{"formula": "perovskite phase of SrCeO3", "case": "stress-free, space group Pnma, pseudocubic axes a ≤ b ≤ c", "xc": "PBEsol on r2SCAN+rVV10 geometries", "remark": "not checked against measurements", "average a-axis dynamical effective charge of strontium [e]": 2.36, "bb component of the Born effective charge tensor averaged over Sr sites [e]": 2.50, "average dynamical effective charge of strontium in the c direction [e]": 2.50, "average a-axis dynamical effective charge of cerium [e]": 5.42, "bb component of the Born effective charge tensor averaged over Ce sites [e]": 5.52, "average dynamical effective charge of cerium in the c direction [e]": 5.52}
{"formula": "CF3 adsorbed on Rh(111) already carrying 4.0 I adatoms per square nanometre", "case": "1.01 nm² cell", "xc": "optB88-vdW//rev-vdW-DF2", "remark": "the same calculation in rev-vdW-DF2 missed its lab check on clean surfaces", "formation energy relative to HF(g), CH4(g) and H2(g) [eV]": 1.91, "change in adsorption energy relative to the clean surface (positive = weaker binding) [eV]": -0.06}
{"formula": "TiSi2", "sg": "Fddd", "case": "interstitial Cl, with a the shortest axis and c the longest", "xc": "RPBE", "remark": "not checked against measurements; a host atom left its site as it relaxed", "E_f − E_f,min for Cl sites, Ti-rich limit bounded by zero native defect formation energy [eV]": 3.83, "E_f − E_f,min for Cl sites, Si-rich limit bounded by zero native defect formation energy [eV]": 2.44, "relative formation energy of Cl (most stable site = 0) at chemical potentials midway between the two limits [eV]": 2.99}
{"formula": "Si52N56H16 supercell representing Si-rich amorphous SiN:H with 13 at% H", "case": "reaction Si-N + H2 → Si-H + H-N of one molecule with one Si-N bond, at one 1.79 Å bond picked as typical, with the attacked Si bonded to 1 H, 2 N and 1 Si, and the leaving N to 3 Si at angles of 108° and 115° to the bond", "xc": "rev-vdW-DF2 on r2SCAN+rVV10 geometries", "remark": "the same calculation in r2SCAN+rVV10 missed its lab check on reaction energies; the glass is a bond-switching model", "ΔE_rxn (vs. free molecule + empty glass, negative = favourable) [eV]": 1.18}
{"formula": "α-cristobalite SiO2(101) surface with a coverage of 4.9 F/nm²", "case": "etch step (*O)2SiF2 + CF2(g) → (*O)SiF2-CF2-*O (CF2 inserting into the Si-O back bond; once the site has reacted with 1 HF), 1.63 nm² cell", "xc": "r2SCAN+rVV10", "shift in the cell's outward dipole moment in the adsorbed-product state, referenced to the surface before the step [e Å]": -0.04}
{"formula": "reaction TiCpCl3* + H* → TiCl3* + CpH* on N/Ti-terminated TiN(100)", "xc": "harmonic transition-state theory on optB88-vdW//rev-vdW-DF2", "remark": "the same calculation in rev-vdW-DF2 missed its lab check on barriers; the saddle is only one stage's, and another may be higher; DFT didn't follow the whole path", "log₁₀(k_−1/s⁻¹), reverse step, per site with θ = 1 for each reacting adsorbate, T = 300 °C": 10.9}
{"formula": "clean W(110)", "case": "reaction HfCpCl3 → C5H4Cl3Hf* + H* (by C-H scission; HfCpCl3 = trichloro(cyclopentadienyl)hafnium) at a full inhibitor layer of acetylacetone (enol) (bound by Hacac → C5H7O2* + ½ H2; 2.7 per nm²), 1.48 nm² cell", "xc": "optB88-vdW//r2SCAN+rVV10", "remark": "not checked against measurements", "ΔE‡ relative to the separated reactants [eV]": 2.49, "ΔE‡ (from the adsorbed state) [eV]": 3.15, "E_TS(inhibited) − E_TS(uninhibited), each at its best site [eV]": 4.69, "E(adsorbed products) − E(separated reactants) [eV]": 1.68}
{"formula": "GaAs", "sg": "F-43m", "case": "in shear on (001) along [110], other stresses relaxed", "xc": "r2SCAN meta-GGA", "minimum eigenvalue of the acoustic tensor at 24.5% shear strain [GPa]": 13.3}
{"formula": "stack of α-In2Se3-type In2S3 (fourfold side down), α-In2Se3-type In2S3 (fourfold side up) and α-In2Se3-type In2S3 (fourfold side down) (bottom to top) in AbBcA BcAaB AbBcA stacking", "case": "sites lettered from the bottom, anions in capitals", "xc": "rev-vdW-DF2", "remark": "not checked against measurements", "interlayer distance between the facing atomic planes of layers 1 and 2 from the bottom [Å]": 2.832, "interlayer distance between the facing atomic planes of layers 2 and 3 from the bottom [Å]": 3.005}
{"formula": "non-crystalline In2O3", "case": "In atom (bonded to 6 O; 3.84 Å from the defect) at interstitial H (charge +1; as a hydroxyl; nearest metals In at 2.9 Å, In at 2.9 Å, In at 2.9 Å, In at 3.1 Å and In at 3.1 Å)", "xc": "LAK on r2SCAN geometries", "remark": "such values missed their lab check, which had only other elements; a learned potential made the glass", "¹¹⁵In C_Q [MHz]": 205}
{"formula": "gaseous CH3CH(CH3)NCHCHO", "case": "10 Pa in 100 Pa of N2", "xc": "unimolecular rate theory on ωB97M-V//PBE0-D3(BJ)", "remark": "this method missed its lab check on main-group rates; faster routes may be missing", "log10 of an upper bound on the total one-step unimolecular decomposition rate in s⁻¹ at 100 °C": -21.7, "log10 of an upper bound on the total one-step unimolecular decomposition rate in s⁻¹ at 200 °C": -13.0, "log10 of an upper bound on the total one-step unimolecular decomposition rate in s⁻¹ at 300 °C": -7.4, "log10 of an upper bound on the total one-step unimolecular decomposition rate in s⁻¹ at 400 °C": -3.4, "temperature giving an upper bound of 0.01 s⁻¹ on the total first-order rate constant for one-step unimolecular decomposition [°C]": 445}
{"formula": "a-Ga-Zn-O (cation ratio Ga:Zn = 2:1)", "case": "Ga atom (bonded to 4 O; 3.78 Å from the defect) at an O vacancy holding one H (charge +1; as H on metal; the missing O was bonded to 2 Ga and 2 Zn; nearest metals Ga at 1.8 Å, Zn at 2.1 Å, Ga at 2.4 Å, Zn at 2.6 Å and Ga at 3.4 Å)", "xc": "HSE06 on r2SCAN geometries", "remark": "such values missed their lab check; a learned potential made the glass", "C_Q(⁷¹Ga) [MHz]": 29.4}
{"formula": "otherwise H-terminated Si(001)-2×1", "case": "band of the antisymmetric Si-H stretch of SiH3 bonded to Ge (2 modes per cell) at the reacting site after the step SiH3CH3(g) → SiH3* + CH3* (at the two atoms of one dimer (bare Ge and bare Ge)), 2.4 nm² cell", "xc": "r2SCAN+rVV10", "remark": "the product may have lower forms", "intensity-weighted mean harmonic frequency [cm-1]": 2214, "anharmonic frequency (Morse estimate) [cm-1]": 2137, "harmonic wavenumber with deuterium substituted for hydrogen [cm-1]": 1600}
{"formula": "clean Mo(110) vs. a-Si3N4 bearing 4.3 NH2/nm² and 4.3 NH/nm²", "case": "initial uptake of bis(ethylbenzene)molybdenum after the inhibitor butanal (100 Pa; a layer with a one-molecule gap in each cell wherever it stays), precursor at 10 Pa", "xc": "transition-state theory on r2SCAN+rVV10 (no better than guessing on published processes)", "remark": "this method missed its lab check on sticking probabilities; first steps on ideal surfaces, not a film's selectivity; one patch of a glass that a learned potential made; the slab has a lower form; this approach missed its lab check on selectivity; uptake on Mo(110) may be too high; uptake on Si3N4 is rough", "decadic logarithm of the uptake rate ratio r(Mo(110))/r(Si3N4) at 150 °C": 0.2, "decadic logarithm of the uptake rate ratio r(Mo(110))/r(Si3N4) at 250 °C": 0.3, "decadic logarithm of the uptake rate ratio r(Mo(110))/r(Si3N4) at 350 °C": 0.4}
{"formula": "AlH(CH3)2Cl* + CoCl* → Al(CH3)2Cl* + CoHCl* on CoAl(110) (Al/Co termination)", "xc": "rev-vdW-DF2", "remark": "this method missed its lab check; the program warned about an electronic state; the path may rise further; only an estimate, as no saddle converged", "E_a relative to separately adsorbed reactants [eV]": 0.71}
{"formula": "CH2C(C)CCHCHC* dissociation into CCHCHC* and CH2CC* on Ru(0001)", "xc": "rev-vdW-DF2", "C–C distance at the transition state (breaking bond) [Å]": 1.93, "imaginary frequency of the transition state (magnitude, rigid slab) [cm-1]": 341, "q_Bader(ads) at the TS [e]": -1.42, "zero-point energy correction to the forward activation energy [eV]": -0.07}
{"formula": "InP:Se (F-43m, N_Se = 6.1×10²⁰ cm⁻³, 3.12% of P sites)", "case": "periodic array of neutral dopants, at the undoped r2SCAN+rVV10 lattice, no spin-orbit coupling", "xc": "HSE06 on r2SCAN geometries", "remark": "not checked against measurements", "number of conduction-band electrons per donor": 1, "calculated band gap of the pristine host [eV]": 1.393}
{"formula": "beta-gallia", "sg": "C2/m", "case": "Tc-on-Ga substitution, 6-fold O-coordinated Ga site, mean distance 2.00 Å, total magnetic moment 1 μB for q = +3 and 2 μB for q = +2, metastable configuration for q = +3", "xc": "HSE06 hybrid DFT", "remark": "such values missed their lab check", "emission FWHM at 0 K for electron capture in charge state +3 [eV]": 0.50}
{"formula": "gaseous TiF4(NH3)⁺", "case": "doublet, in loosely held pieces, cation of: amminetetrafluorotitanium", "xc": "ωB97X-D3(BJ)", "shortest Ti–F distance [Å]": 1.723, "internuclear separation R(Ti–N) [Å]": 4.446}
{"formula": "thermal ALD growth of RuSi by alternating exposure of Ru/Si-terminated CsCl-type RuSi(110) to RuCl4 and then SiH3N(CH3)2", "case": "doses: 10 Pa for 2 s then 100 Pa for 10 s, with 5 s purges", "xc": "a mean-field microkinetic model on rev-vdW-DF2 (worse than guessing on published processes)", "remark": "this model missed its lab check; growth from the precursor alone may be false; some by-products' volatility is assumed; saturation is unsure, as dense layers rebuild the surface; self-limited growth, off the film's composition, with solid C favoured", "net Ru GPC at 200 °C [atoms/nm²]": 6.1, "net Si GPC at 200 °C [atoms/nm²]": 9.2}
{"formula": "a-InGaZnO (In:Ga:Zn = 2:1:2)", "case": "O atom (neighbours In at 2.09 Å (which has 6 O), In at 2.09 Å (4 O), In at 2.10 Å (6 O); 2.4 Å from the defect) at interstitial H (charge -1; as H on metal; nearest metals Ga at 1.7 Å, Ga at 1.8 Å, In at 2.7 Å, Zn at 3.0 Å and Ga at 3.3 Å)", "xc": "HSE06 on r2SCAN geometries", "remark": "such values missed their lab check; a learned potential made the glass; usually not the lowest form at this charge", "C_Q (e²qQ/h) of ¹⁷O [MHz]": 5.81, "η_Q": 0.55}
{"formula": "a (101) superlattice of rutile TiO2 and ZrO2", "case": "1 and 1 cation planes in turn, stress-free, space group Pc", "xc": "r2SCAN+rVV10", "remark": "not checked against measurements", "O contribution to the valence band maximum": 0.99, "relative contribution of Ti orbitals to the CB edge": 0.83, "relative contribution of Zr orbitals to the CB edge": 0.10, "relative contribution of O orbitals to the CB edge": 0.07}
{"formula": "hydroxylated monoclinic HfO2(-111) surface (2.3 terminal OH/nm², 2.3 bridging OH/nm²)", "case": "C atom (bonded to 2 H and 2 C; C-C 1.52 to 1.53 Å) of intact adsorbed BuPO3H2, coverage 0.76 per nm²", "xc": "r2SCAN on r2SCAN+rVV10 geometries", "remark": "at best metastable, as a reacted form is lower", "initial-state Bader charge of C (no core hole) [e]": 0.01, "Bader atomic charge q(C) in the core-hole final state, hole charge counted [e]": -1.06, "screening electrons gained by the adsorbate with the core hole (Bader count, which overstates charge transfer)": 0.08}
{"formula": "the reaction cyclo[CH2CHCHCHCHCH]* → C6H6* + H* on Si-terminated TiSi(210) (axes b < c < a)", "xc": "harmonic transition-state theory on r2SCAN+rVV10//rev-vdW-DF2", "remark": "the same calculation in rev-vdW-DF2 missed its lab check on barriers", "log10 of the rate constant of the forward reaction in s⁻¹ at 200 °C": 9.8, "log10 of the rate constant of the forward reaction in s⁻¹ at 300 °C": 10.6, "log10 of the rate constant of the forward reaction in s⁻¹ at 400 °C": 11.2, "log₁₀(k_−1/s⁻¹), reverse step, per site with θ = 1 for each reacting adsorbate, T = 300 °C": 3.9}
{"formula": "a 4-atom W cluster on a free monolayer of MoS2, with one top S in 16 missing", "case": "lowest form found, unreacted with the surface", "xc": "rev-vdW-DF2", "remark": "the same calculation in r2SCAN+rVV10 missed its lab check; each separated part has a vacancy of its own; rests on an intact structure that is metastable against reacting with the surface", "E_b = [n E_adatom/slab − E_cluster/slab − (n − 1) E_slab]/n [eV]": 0.74, "reaction energy for cluster(N) → cluster(N−1) + isolated adatom, all adsorbed [eV]": 1.46, "dissociation energy into adsorbed 2-atom and 2-atom clusters [eV]": 1.67}
{"formula": "distorted form of the adsorbate-free c-TaN(100) surface", "case": "surface Ta atom (bonded to 5 N, and to O of the adsorbate; 0.5 Å below the adsorbate-free surface's top heavy atom) beside reacted acetic acid (split into C2H3O (on Ta) and OH (on Ta)), coverage 0.65 per nm²", "xc": "r2SCAN ΔSCF on r2SCAN+rVV10 geometries", "remark": "its lab check passed, but had no case like this; the thin slab distorts; the surface is metastable, as it has a lower form; the slab is probably too thin, so it may be 0.4 eV off; its calibration, in a metal, may not carry over; other products may be lower", "Ta 4f7/2 BE (vs. E_F, one-point calibration to experiment) [eV]": 24.44}
{"formula": "GaEt3 adsorbed on Mo(110), with half a layer of O in threefold hollows (2×1)", "case": "coverage 0.89 per nm², intact", "xc": "r2SCAN+rVV10", "remark": "at best metastable, as a reacted form is lower in r2SCAN+rVV10", "total Bader charge summed over the adsorbate atoms, net of nuclear charge [e]": 0.02, "adsorbate-induced work-function shift, Δφ [eV]": -0.32}
{"formula": "tetragonal Al3Ti", "sg": "#139", "case": "C in an interstitial position (C_{i}), under 1 bar each of CH4 and H2, if no compound forms", "xc": "r2SCAN+rVV10 on rescaled r2SCAN geometries", "remark": "not checked against measurements", "log10 of the carbon solubility (atoms per host atom) at 100 °C": -11.3, "log10 of the carbon solubility (atoms per host atom) at 400 °C": -4.1}
{"formula": "adsorbate-free (111) surface of CoSi2 with Si/Co/Si as its top three atomic layers", "case": "W atom (in F5W; bonded to 5 F, and to Co of the surface) of reacted WF6 (split into F5W (on Co and Si) and F (on Si)), coverage 0.91 per nm²", "xc": "PBEsol ΔSCF on r2SCAN+rVV10 geometries", "remark": "its lab check passed, but had no case like this; its calibration, in a metal, may not carry over; other products may be lower; less sure for a transition metal in a compound", "W 4f7/2 BE (vs. E_F, one-point calibration to experiment) [eV]": 33.64}
{"formula": "amorphous WO3 with 4.1 OH per nm² (a model of tungsten's native oxide)", "case": "reaction Hf(NMe2)4 → HfC8H24N4(H2)* (in which the surface's O-H bond parts, with what it took from the surface in brackets; Hf(NMe2)4 = tetrakis(dimethylamido)hafnium) at a full inhibitor layer of trimethoxy(propyl)silane (bound by Si(nPr)(OMe)3 + H* → SiC5H13O2* + CH4O; 2.0 per nm²), less one molecule per cell,, 1.46 nm² cell, gas at 10 Pa", "xc": "transition-state theory on rev-vdW-DF2//r2SCAN+rVV10", "remark": "not checked against measurements; from a constrained structure, not a true saddle; one patch of a glass that a learned potential made; with estimated vibrations", "log10 of the surface reaction rate constant relative to the adsorbed state, k in s⁻¹, T = 250 °C": -29.8}
{"formula": "amorphous HfSiO4", "case": "reaction Hf-O + NH3 → Hf-NH2 + H-O of one molecule with one Hf-O bond, at one 2.11 Å bond picked as typical, with the attacked Hf bonded to 6 O, and the leaving O to 1 Si and 2 Hf at angles of 92° and 135° to the bond, at the transition state", "xc": "r2SCAN+rVV10", "remark": "a learned potential made the glass; other bonds change too; the attacked bond doesn't fully break", "Bader atomic charge Q of the attacked hafnium centre [e]": 2.65, "Bader charge of the leaving oxygen [e]": -1.46, "QTAIM charge of the molecule's N atom [e]": -1.40, "transferred-H Bader charge [e]": 0.66}
{"formula": "gaseous Hf(vinyl)Cl3", "case": "name: trichloro(vinyl)hafnium", "xc": "binary-encounter-Bethe (BEB) theory on Hartree-Fock orbitals with an ωB97M-V threshold", "remark": "not checked against measurements; Hartree-Fock's electronic state may differ from DFT's", "total ionisation cross section σ_ion for 100 eV electrons [Å²]": 16.5, "total ionisation cross section σ_ion for 200 eV electrons [Å²]": 12.9, "total ionisation cross section σ_ion for 500 eV electrons [Å²]": 7.51, "total ionisation cross section σ_ion for 1000 eV electrons [Å²]": 4.53}